We ran MS0 on ordered AcLa₂O₄I₀.₅Br₀.₅ [I4/mmm] (remark: doubtful: it includes the strain energy of another functional's geometry) and found that its alloy formation enthalpy from the P4/mmm parent compounds AcLa₂O₄I and AcLa₂O₄Br is 0.707 meV per atom.